Calculated properties

When WMo2ReSe8 (Imm2) is calculated with optB88-vdW (remark: doubtful: it includes the strain energy of another functional's geometry), the E_form is -0.49 eV/atom.